Calculated properties

- CuBiO3 (space group R-3c): GGA-PBE volume per atom 13.7 Å³/atom